Simulation summary

Compound & Space group & Case & Theory & Remark & Result \\
\hline
substitutional CO on the Se site in freestanding single-layer 1T-PtSe2 & - & - & hybrid DFT (HSE06) & depends on the cell's size; a hybrid suits the metal reservoir poorly; not checked against measurements & formation energy when neutral (from graphite, O2 gas and solid Se) 0.73 eV \\
Al2O3 on 4H-SiC(0001) & - & Al atom (bonded to 5 O at 1.84 to 1.98 Å; 3.0 Å from the defect's centre; 1.7 Å into the amorphous Al2O3 from the interface at the Si face (0001) of 4H-SiC) at interstitial H (charge +1; 1.2 Å into the amorphous Al2O3 from the interface at the Si face (0001) of 4H-SiC) in a stack & r2SCAN ΔSCF on HSE06 geometries & atoms' shifts narrowly missed their lab check; one small model of the interface; the frozen core made Al's shifts 12% off in test molecules & core-level Al 2p binding-energy shift (relative to the mean line inside the amorphous Al2O3 without the defect) 0.34 eV \\
amorphous SiO2 with 2.1 OSiMe3 and 2.1 OH per nm² & - & F atom (bonded to Hf; one of 4 alike) of intact adsorbed HfF4, coverage 0.69 per nm² & PBEsol ΔSCF on r2SCAN+rVV10 geometries & not checked against measurements; one small patch, and a learned potential made the glass; the surface is metastable, as it has a lower form & core-level F 1s binding-energy shift (relative to F bonded to Hf in gaseous HfF4) -3.05 eV \\
O vacancy in the near-interface region of the SiO2/4H-SiC stack with polar interfaces, model 3 & - & 0.8 Å into the amorphous SiO2 from interface 1, the Si face, (0001), of 4H-SiC against SiO2, at a site bonded to 2 Si, Fermi level at the VBM of 4H-SiC, against O2 molecules & HISS & one site in one model; not checked against measurements & formation energy (charge +2) 4.71 eV; formation energy (charge +1) 5.62 eV; formation energy (charge 0) 4.77 eV \\
gas-phase intermediate of the ligand exchange RhCl3 + Al(N(CH3)2)3 → Rh(N(CH3)2)Cl2 + Al(N(CH3)2)2Cl & - & singlet state, after bond formation but before bond cleavage & ωB97M-V//ωB97X-D3(BJ) & not checked against measurements; a ground state's spin is unsure & enthalpy at 298 K relative to the separated reactants -361.4 kJ/mol \\
TaC (tantalum monocarbide) & No. 225 & osmium diffusion by exchange with a vacancy, substitutional on the Ta site, paired with V_Ta & DFT (r2SCAN) & this method missed its lab check & activation energy of diffusion at a fixed vacancy concentration 4.37 eV \\
step CH3CH2OH* + Br* → CH3CH2O* + HBr* on Mo(110) with a preadsorbed Br coverage of 5.3 nm⁻² & - & slab cell with a surface area of 1.12 nm² & harmonic transition-state theory on r2SCAN+rVV10//rev-vdW-DF2 & the same calculation in rev-vdW-DF2 missed its lab check on clean surfaces' barriers; the layer rearranges into a higher form than its reference, and a lower one may exist & log10 of the forward rate constant in s⁻¹ (200 °C, per site at unit coverages) 0.5; log10 of the forward rate constant in s⁻¹ (300 °C, per site at unit coverages) 2.4; log10 of the forward rate constant in s⁻¹ (400 °C, per site at unit coverages) 3.9; log10 of the backward rate constant in s⁻¹ (300 °C, per site at unit coverages) 9.3 \\
amorphous In-Ga-Zn oxide (In:Ga:Zn = 1:1:4) & - & Zn atom (bonded to 4 O; 2.90 Å from the defect) at an O vacancy with one H 2.9 Å away (charge -1; as H on metal; the missing O was bonded to 4 Zn; the metals nearest to the vacant site are Zn at 1.1 Å, Zn at 1.6 Å, Zn at 2.2 Å, Zn at 3.2 Å and Zn at 3.3 Å) & HSE06 on r2SCAN geometries & such values missed their lab check; a learned potential made the glass; metals trap two of the electrons, and in HSE06 such forms are almost never as stable as charge +1; includes a lasting rearrangement of the glass & quadrupole coupling C_Q of ⁶⁷Zn 20.2 MHz \\
polar orthorhombic (Pca21) ZrO2 with Mg on 6.25% of the cation sites and compensating vacancies on 3.12% of the O sites & - & +2% biaxially strained (001) film, disorder represented by a single Zr30Mg2O62 SQS, concerted polarization flip via Pbcm as the oxygens pass between cations from one side of their plane to the other & DFT (PBEsol) & the same calculation in r2SCAN+rVV10 missed its lab check; includes an atom's hop to another site; real films switch at far lower fields & intrinsic coercive field from the path's steepest slope (forward) 15.4 MV/cm; intrinsic coercive field from the path's steepest slope (backward) 15.8 MV/cm \\
fluorinated hexagonal (wurtzite) ZnO(10-10) with a surface F density of 11.9 nm⁻² & - & surface Zn atom (bonded to 2 O and F, and to F of the adsorbate; 2.7 Å below the adsorbate-free surface's top heavy atom) beside reacted F2 (split into 2 × F (on Zn)), 0.75 nm⁻² coverage & PBEsol ΔSCF on r2SCAN+rVV10 geometries & its lab check passed, but had no case like this; the surface is metastable, as it has a lower form; its calibration, in a metal, may not carry over; other products may be lower & core-level Zn 2p3/2 binding energy (from the vacuum level of the adsorbate-free surface, calibrated to one measured line) 1028.46 eV \\
θ-TaN(0001), with a full layer of NH in the places of the next N & - & Ta atom (in Cl3Ta; bonded to 3 Cl, and to 3 N of the surface) of the adsorbed product of the step N-TaCl4* + H → N-TaCl3* + HCl (earlier: TaCl5 binds at N-H and loses Cl as HCl), 1.12 nm⁻² coverage & r2SCAN ΔSCF on r2SCAN+rVV10 geometries & not checked against measurements; an idealized termination; the program warned about the relaxation's electronic state; the slab is probably too thin, so it may be 0.4 eV off; the product may have lower forms; less sure for a transition metal in a compound & core-level Ta 4f7/2 binding-energy shift (relative to Ta bonded to 5 Cl in gaseous TaCl5, after adding the adsorbate-free surface's work function) -6.42 eV; initial-state part of the Ta 4f7/2 shift (relative to Ta bonded to 5 Cl in gaseous TaCl5, after adding the adsorbate-free surface's work function) -3.70 eV; final-state (screening) part of the Ta 4f7/2 shift (relative to Ta bonded to 5 Cl in gaseous TaCl5, after adding the adsorbate-free surface's work function) -2.72 eV \\
TiB2 (titanium diboride) & No. 191 & Be in solid solution, chemical-potential range limited by precipitation of the pure elements or by vacancies forming spontaneously, without other compounds as competing phases & optB86b-vdW on r2SCAN geometries & not checked against measurements; may not be converged with the cell's size; this route is in doubt & equilibrium activation energy of diffusion as an interstitial, from its most stable site (Ti-rich) 6.71 eV; equilibrium activation energy of diffusion as an interstitial, from its most stable site (B-rich) 5.39 eV \\
fluorinated α-Al2O3(0001) with 10.2 F/nm² & - & ligand transfer F* + Si(CH3)3(NMe2) → NMe2* + SiF(CH3)3, which hands NMe2 to a top Al atom (originally bonded to 2 O and 2 F), 1.37 nm² slab cell & r2SCAN+rVV10 & the starting site has a lower form & length of the new N-Al bond in the product 1.74 Å \\
Co substituting for Ni at the Σ9 (221)[1-10] symmetric tilt grain boundary in CsCl-type NiAl & - & 4.06 solute atoms per nm² & DFT (PBEsol) & a lower structure may exist; the solute's site lies off the boundary plane; the functionals differ on the solute's moment & magnetic moment of the Co solute 0.00 μB \\
ZrCl4⁻ + AsH3 channel of dissociative attachment to ZrCl4(AsH3) in the gas phase & - & - & CCSD(T)//ωB97X-D3(BJ) & not checked against measurements & thermochemical threshold energy at 0 K -1.30 eV \\
Cl substituted at Sc sites of the Al3Sc(111)/3C-SiC(111) coincidence interface, Si-terminated on the 3C-SiC side & - & on the most open Sc position, 1 solute per 1.16 nm², 4:13 surface-cell ratio, 13.9° in-plane rotation, SiC under 4.1% and 4.1% strain & DFT (r2SCAN) & not checked against measurements; an idealized interface, with no sites tried inside the SiC; the solute relaxes over 1 Å off that site & segregation energy from a substitutional site in bulk Al3Sc (negative if bound) -1.55 eV \\
amorphous SiO2 on monolayer MoS2 & - & O vacancy (charge +2; 1.8 Å into the amorphous SiO2 from the interface; nearest its centre are O at 1.9 Å, O at 2.4 Å and Si at 2.6 Å) in a stack & PBEsol on HSE06+D3(BJ) geometries & atoms' shifts narrowly missed their lab check; one small model of the interface; includes a wider rearrangement of the stack & initial-state O 1s binding-energy shift caused by the defect (one atom 1.9 Å from the defect's centre) 1.84 eV; initial-state O 1s binding-energy shift caused by the defect (one atom 2.4 Å from the defect's centre) 1.74 eV; initial-state Si 2p binding-energy shift caused by the defect (one atom 2.6 Å from the defect's centre) 1.85 eV; initial-state Si 2p binding-energy shift caused by the defect (one atom 2.7 Å from the defect's centre) 2.19 eV; initial-state O 1s binding-energy shift caused by the defect (one atom 2.7 Å from the defect's centre) 1.30 eV; initial-state Si 2p binding-energy shift caused by the defect (one atom 2.8 Å from the defect's centre) 2.00 eV \\
fluorinated rutile TiO2(110), with 5.2 terminal F and 5.2 bridging F per nm² & - & etch step *TiF + *O + HF(g) + H2O(g) → *TiF-F + *O-H + H2O(g) (HF splitting its H-F bond over TiF and O, with H2O as the proton's relay), 1.15 nm² cell & rev-vdW-DF2//r2SCAN+rVV10 & not checked against measurements; sensitive to the slab's thickness; the product is barely a minimum; the surface is metastable, as it has a lower form & reaction energy (from the separated reactants to the adsorbed products, before desorption) 0.12 eV \\
p(2×2)-reconstructed Si(100) slab (initially adsorbate-free, tilted dimers) with HCl added at an areal density of 1.7 nm⁻² & - & recoil ejection of H from the surface, single trajectory, H bonded to 1 surface Si atom and 0.51 Å lower than the highest atom, given 3.706 eV of kinetic energy along the outward normal, 1.18 nm² supercell, T = 0 K & r2SCAN molecular dynamics & - & rise of the H (at 2.14 fs) 0.53 Å; rise of the H (at 4.94 fs) 1.05 Å; rise of the H (at 9.17 fs) 1.56 Å; rise of the H (at 15.19 fs) 2.05 Å \\
reaction 23/2 NiAl(s) + Ni(iPr-amd)2(g) → 5/2 Ni5Al3(s) + 4 AlN(s) + 15/2 C(s) + 17/2 CH4(g) & - & iPr-amd: N,N'-diisopropylacetamidinate & RPBE//rev-vdW-DF2 & this method missed its lab check, putting depositions too far uphill & electronic reaction energy -11.65 eV; reaction free energy with each gas at 1 bar (200 °C) -16.52 eV; reaction free energy with each gas at 1 bar (300 °C) -17.37 eV; reaction free energy with each gas at 1 bar (400 °C) -18.20 eV \\
In2O3 in the amorphous state & - & O atom (bonded to 4 In; 3.57 Å from the defect) at interstitial H (charge -1; as a hydroxyl; nearest metals In at 2.5 Å, In at 2.6 Å, In at 2.8 Å, In at 2.9 Å and In at 3.0 Å) & LAK on r2SCAN geometries & such values missed their lab check; a learned potential made the glass; it may ionize in a larger cell; metals trap two of the electrons, and in HSE06 such forms are almost never as stable as charge +1; includes a lasting rearrangement of the glass & quadrupole coupling C_Q of ¹⁷O 1.05 MHz \\
4H-SiC & P63mc & P on Si's site next to vanadium (V, which isn't a vacancy) on Si's site, in its lowest form at each charge & hybrid DFT (HSE06) & not checked against measurements & change in formation energy at a hydrostatic volume change of -1.5% (charge 0) 71 meV; change in formation energy at a hydrostatic volume change of +1.5% (charge 0) -70 meV; change in formation energy at -2% biaxial strain in the (001) plane (charge 0) 230 meV; change in formation energy at +2% biaxial strain in the (001) plane (charge 0) -256 meV; change in formation energy at -1% strain under uniaxial stress along [100] in the most favourable orientation (charge 0) 34 meV; change in formation energy at +1% strain under uniaxial stress along [100] in the most favourable orientation (charge 0) -68 meV \\
SiHI2 adsorbed on Si-terminated NbSi2(10-12) precovered with 16.3 F per nm² & - & 1.53 nm² cell & rev-vdW-DF2 & the surface itself rearranges; the layer rearranges into a lower form than its reference; the layer has a lower arrangement that the search missed; may include a further rebuilding of the surface & shortest bond from adsorbate Si to surface Si 2.40 Å; longest I-Si bond length within the adsorbate 2.45 Å; Si-H bond length within the adsorbate 1.48 Å \\
the reaction cyclo[C(CH3)(SiCl2)CHCHCHCH]* → cyclo[C(CH3)(SiCl)CHCHCHCH]* + Cl* on Si-terminated ZrSi2(021) (axes c < a < b) & - & - & harmonic transition-state theory on RPBE//rev-vdW-DF2 & - & log10 of the forward rate constant in s⁻¹ (200 °C) 6.1; log10 of the forward rate constant in s⁻¹ (300 °C) 7.2; log10 of the forward rate constant in s⁻¹ (400 °C) 7.9; log10 of the backward rate constant in s⁻¹ (300 °C, per site at unit coverages) 1.4 \\